DFT results

| Crystal | Symmetry | System | Theory | Result |
|---|---|---|---|---|
| N$_2$TeTh$_2$ | I4/mmm | - | r2SCAN | frequency of the lowest Γ-point optical mode (negative values denote imaginary frequencies) 60.66 1/cm; mean clamped-ion dielectric constant 8.480; n$_{avg}$ (long-wavelength limit, mean over directions) 2.912 |
| Al$_6$NbW | P4/mmm | 16 GPa | r2SCAN+SOC | atomic volume 14.0 A^3/atom |